Simulation summary

When a ruthenium dopant on a cobalt site (Ru_{Co}) in CoNb2Ni3 [P6_3/mmc, hexagonal] (substitution level 1/6) is calculated with r2SCAN (remark: doubtful), the total spin moment ms of the cell is 15.21 μ_B. We ran PBEsol on a neutral vacancy on the sodium sublattice (V_{Na}) (site 1 of 2) in BiI6Na2Tl [R3, rhombohedral] (30-atom supercell) (remark: doubtful: the moment doesn't fit the electron count, so bands are partly filled on this k-mesh) and found that its total spin moment ms of the cell is 0.556 μ_B and its largest on-site spin moment is 0.100 μ_B. We ran rVV10 on a lead dopant on an arsenic site (Pb_{As}) (site 1 of 4) in anorpiment (As2S3) (substitution level 1/16) (remark: doubtful) and found that its total spin moment ms of the cell is 0.464 μ_B and its largest on-site spin moment is 0.049 μ_B. When an arsenic dopant on an oxygen site (As_{O}) (site 2 of 2) in behoite (BeH2O2) (substitution level 1/16) is calculated with r²SCAN+D3(BJ)-ATM, the total spin moment ms of the cell is 1 μ_B. When a scandium dopant on a calcium site (Sc_{Ca}) in cubic antiperovskite Ca3GeO (substitution level 1/24) is calculated with PBEsol (remark: doubtful), the total spin moment ms of the cell is 0.219 μ_B and the largest on-site spin moment is 0.038 μ_B. When Te substituting for Br (5-fold site) in K2NiBr5 [I4mm] (1 in 20) is calculated with PBEsol+U (remark: doubtful: the moment doesn't fit the electron count, so bands are partly filled on this k-mesh), the total spin moment ms of the cell is 3.457 μ_B and the largest on-site spin moment is 1.257 μ_B. When a silver dopant on a calcium site (Ag_{Ca}) in Al2CaO4 [P2_1/m, monoclinic] (substitution level 1/4) is calculated with PBEsol, the total spin moment ms of the cell is 1 μ_B and the largest on-site spin moment is 0.410 μ_B. We ran r²SCAN+rVV10 on a zinc dopant on a thallium site (Zn_{Tl}) (site 1 of 2) in ordered K0.5Na0.5TlO [Cm, monoclinic] (substitution level 1/12) and found that its total spin moment ms of the cell is 1 μ_B and its largest on-site spin moment is 0.053 μ_B.